amorphous Ga-Zn-O with Ga:Zn = 1:5, O atom (bonded to 4 Zn; 3.93 Å from the defect) at interstitial H (charge +1; as a hydroxyl; nearest metals Zn at 2.4 Å, Ga at 2.5 Å, Zn at 2.6 Å, Ga at 2.6 Å and Zn at 2.8 Å); HSE06 on r²SCAN geometries (remark: such values missed their lab check; a learned potential made the glass); quadrupole coupling C_Q of ¹⁷O: 1.85 MHz
InSb (F-43m) with Si on 6.25% of the In sites (9.0×10²⁰ cm⁻³), periodic array of neutral dopants, at the undoped r2SCAN+rVV10 lattice, no spin-orbit coupling; HSE06 on r²SCAN geometries (remark: not checked against measurements); dopant scattering potential for electrons (rms matrix element times cell volume, between states 0.96 Å⁻¹ apart and 0.72 eV from the band edge): 89 eV Å³
w-aluminum nitride, vacancy–Si defect pair (v(Al)–Si(Al)), spin-polarized, total moment 3 μB at charge state +1 and 2 μB at charge state 0; r2SCAN meta-GGA (remark: the spin is unsure; such values missed their lab check); relaxation energy (charge +1, from the geometry of charge 0): 0.43 eV; Huang Rhys factor (charge +1, from the geometry of charge 0): 5.9; effective phonon energy (charge +1, along the +1/0 configuration coordinate): 54 meV; relaxation energy (charge 0, from the geometry of charge +1): 0.43 eV; Huang Rhys factor (charge 0, from the geometry of charge +1): 5.9; effective phonon energy (charge 0, along the +1/0 configuration coordinate): 55 meV
interstitially incorporated In in amorphous Ga2O3, EF at midgap; DD-PBE0 on r²SCAN geometries (remark: not checked against measurements; a learned potential made the glass); most stable charge state: 3 e
splitting of surface-bound SiH2Cl2 into adsorbed SiH2Cl and one chlorine adatom on the silicon-terminated (10-12) face of TaSi2 precovered with 6.5 iodine atoms per square nanometer, lateral cell area: 1.53 nm²; harmonic transition-state theory on RPBE//rev-vdW-DF2 (remark: the surface itself rearranges; an adsorbed state may be short-lived; the layer rearranges into a higher form than its reference, and a lower one may exist; the search may have missed a lower arrangement of the layer); log10 of the backward rate constant in s⁻¹ (300 °C, per site at unit coverages): 9.3
HfZrO4 (Pc), C on O's site next to Y on Hf's site, polar orthorhombic phase, Hf and Zr in alternate (001) planes, charge -1, at a 4-fold site of O, C1 symmetry; HSE06 at r²SCAN's lattice; bond length C-O (at the defect): 1.558 Å
rhombohedral barium titanate, Zr-for-Ba substitution; HSE06 hybrid DFT (remark: a further charge may be stable); highest stable charge: 2 e; lowest stable charge: 0.00 e
amorphous In-Zn-O with In:Zn = 1:2, O atom (neighbours Zn at 2.02 Å (which has 4 O), In at 2.12 Å (5 O), Zn at 2.16 Å (5 O), In at 2.19 Å (4 O); 2.85 Å from the defect) at an O vacancy (charge 0; the missing O was bonded to 2 In and 1 Zn; nearest metals Zn at 1.6 Å, In at 1.7 Å, In at 1.8 Å, In at 3.3 Å and Zn at 3.6 Å), 1 eV smearing, energy calibration from the experimental ZnO peak position; r²SCAN with half a core hole (remark: such values missed their lab check; a learned potential made the glass); onset of the O K-edge absorption (where the cross-section reaches 0.25 Mb): 530.79 eV; centroid of the O K-edge absorption (over 528 to 548 eV): 538.39 eV; peak energy of the O K-edge absorption (1st of 5 peaks): 531.9 eV; peak energy of the O K-edge absorption (2nd of 5 peaks): 534.5 eV; peak energy of the O K-edge absorption (3rd of 5 peaks): 536.8 eV; peak energy of the O K-edge absorption (4th of 5 peaks): 540.6 eV
a-SiO2 with a free-OH surface coverage of 1.4 groups/nm², etch step (*O)SiF3 + HF(g) + NH3(g) → *OH + NH3(g) + SiF4(g) (HF breaking the last Si-O back bond, with NH3 as the proton's relay; once the site has reacted with 2 HF), at the silicon atom originally bound to fluorine at 1.56, 1.57 and 1.58 Å and to oxygen at 1.59 Å, with the 1.59 Å bond being cleaved, 1.45 nm² slab model; rev-vdW-DF2//r²SCAN+rVV10 (remark: r2SCAN+rVV10 missed its lab check on barriers; a barrierless path may exist; a higher saddle may lie on the way; one patch of a glass that a learned potential made; one site of one small amorphous model; the product is barely a minimum; the saddle covers only a later part of the step; the saddle covers only part of the step; the surface is metastable, as it has a lower form); reverse barrier (from the adsorbed products): 0.02 eV
cobalt (775) (Fm-3m, cubic), miscut from (111), without reconstruction; LDA on rescaled PBEsol geometries (remark: not checked against measurements); work function: 5.20 eV; vs experiment: Co (fcc, Fm-3m): work function = 5 eV
HfO2 in the tetragonal P42/nmc structure with Mg replacing 6.25% of the cations, charge-balanced by vacancies on 3.12% of the O sites, in-plane cell vectors of the polar phase's (111) plane scaled by -2% biaxial strain, own orientation of lowest energy, one special quasi-random Hf30Mg2O62 cell; r²SCAN+rVV10 (remark: the tetragonal cell is distorted, and is tetragonal only on average); mean Bader charge of Mg: 1.77 e; mean Bader charge of Hf: 2.73 e; mean Bader charge of O: -1.38 e
a-HfO2 on monolayer WS2, Hf atom (bonded to 5 O at 1.90 to 2.12 Å; 2.2 Å from the defect's centre; 5.2 Å into the amorphous HfO2 from the interface) at an O vacancy (charge +2; 3.2 Å into the amorphous HfO2 from the interface) in a stack; r²SCAN ΔSCF on HSE06+D3(BJ) geometries (remark: atoms' shifts narrowly missed their lab check; one small model of the interface; the frozen core made Hf's shifts 21% too large in test molecules); core-level Hf 4f binding-energy shift (relative to the mean line inside the amorphous HfO2 without the defect): 0.66 eV
hydroxyl-covered α-Al2O3(0001) surface bearing 15.3 bridging OH groups nm⁻², reaction O-H* + CoCp(CO)2 → O-Co(CO)2* + CpH (first ligand exchange), lateral cell area of 1.37 nm²; rev-vdW-DF2//r²SCAN+rVV10 (remark: r2SCAN+rVV10 missed its lab check on barriers); activation barrier (from the adsorbed state): 2.52 eV; transition-state energy (relative to the separated reactants): 1.82 eV; reverse barrier (from the adsorbed products): 0.12 eV
elementary step SiH2* + * → SiH* + H* on Pt(111); harmonic transition-state theory on r²SCAN+rVV10//rev-vdW-DF2 (remark: the same calculation in rev-vdW-DF2 missed its lab check on barriers; the saddle is mainly another motion than the bond's breaking); log10 of the forward rate constant in s⁻¹ (200 °C): 12.8; log10 of the forward rate constant in s⁻¹ (300 °C): 12.7; log10 of the forward rate constant in s⁻¹ (400 °C): 12.7; log10 of the backward rate constant in s⁻¹ (300 °C, per site at unit coverages): 3.2
B3-type ZnO with cation-site occupancies of 8.33% Na and 8.33% Ga, zero external stress, random alloy modelled by one Zn40Na4Ga4O48 SQS; r²SCAN+rVV10 (remark: not checked against measurements); energy relative to the wurtzite phase: 3.2 meV per formula unit
the aqueous cleavage of the Si-N bond of SiF3-NHSiH3 (a cluster model of silicon nitride) by HF2⁻, 2 further explicit waters, etchant at 1 mol/L, associative path; DLPNO-CCSD(T)/CBS//B3LYP-D4 plus ωB97M-V/SMD solvation (remark: this method missed its lab check; the change with temperature is unreliable; a deeper minimum may come first, from which it would be higher; ωB97M-V's Si-N barriers are far below those from measured etch rates); log10 of the Eyring rate per bond in s⁻¹ (80 °C, 1 mol/L of etchant): 7.9
O3* on Ir(211) with C5H5 preadsorbed at 1.6 nm⁻², lateral cell area: 1.82 nm²; rev-vdW-DF2 (remark: includes a transfer of charge that depends on the cell, and is probably overstated; an adsorbed state may be short-lived; only a state on top of the layer, and a chemisorbed one may have been missed; it may split as it lands); longest O-O bond length within the adsorbate: 1.32 Å
Ca and Ti co-doped wurtzite AlN (8.33% and 8.33% of cation sites, respectively), (0001)-oriented film at -3% biaxial strain, single Al40Ca4Ti4N48 special quasirandom structure, lowest unconstrained polarization-switching path found for 48 formula units; r2SCAN meta-GGA (remark: not checked against measurements); switching barrier: 85.0 meV per formula unit
solid Ru(C16H20) (C16H20 has SMILES CC(C)(c1ccc[cH-]1)C(C)(C)c1ccc[cH-]1), crystal of discrete molecules packed in P21/c, 12 f.u. in the primitive cell; rev-vdW-DF2; density: 1.651 g/cm³; lattice constant along the unique axis: 32.628 Å
h-BN (P63/mmc), Be on B's site next to C on N's site, at the measured lattice, charge 0, spin 1, about C2v symmetry; PBEsol on HSE06 geometries (remark: the ground state is unsure); net spin on all the B atoms: 0.20 electrons; net spin on all the Be atoms: 0.17 electrons; net spin on all the C atoms: 1.11 electrons; net spin on all the N atoms: 0.52 electrons
clean Ru(0001), C atom (bonded to 3 H and C; one of 8 alike) of intact adsorbed Hf(OiPr)4, adsorbate coverage of 0.63 per nm²; PBEsol ΔSCF on r²SCAN+rVV10 geometries (remark: its lab check passed, but had no case like this); core-level C 1s binding energy (from the Fermi level, calibrated to one measured line): 284.39 eV
cubic gallium phosphide, O–Cd defect pair (O(P)–Cd(Ga)), charge 0, C3v symmetry, local vibrational mode: the only one, in a phonon gap; r2SCAN meta-GGA; share of the mode's kinetic energy (on the defect's O): 0.77; share of the mode's kinetic energy (on a Ga 2.07 Å from the defect's O, the highest in share of 3 such): 0.02; share of the mode's kinetic energy (on a Ga 2.07 Å from the defect's O, the 2nd highest in share of 3 such): 0.02; share of the mode's kinetic energy (on a Ga 2.07 Å from the defect's O, the 3rd highest in share of 3 such): 0.02; angle of the motion from a ⟨111⟩ direction (for the defect's O): 0 degrees
(0001)-oriented wurtzite Al0.67Sc0.33N between shorted (110)-oriented molybdenum electrodes, 8 cation planes thick, ordered alloy with zigzag chains of the rarer cation, bcc Mo strained to fit the film, single domain, with Ti in place of the metal of the electrode's first plane at its top interface, polarized away from the top interface, planes counted from the interface that the polarization points away from; r²SCAN+rVV10 (remark: not checked against measurements); density of states at the Fermi level in cation plane 7: 0.011 per eV per cation; density of states at the Fermi level in cation plane 8: 0.054 per eV per cation
HN(CH3)2 adsorbed on Al-terminated γ-TiAl(110) precovered with 17.5 Al per nm², lateral cell area: 1.37 nm²; rev-vdW-DF2 (remark: this method missed its lab check on clean surfaces); adsorption energy (negative if bound): -1.11 eV; change in adsorption energy from the clean surface (positive if weaker): 0.05 eV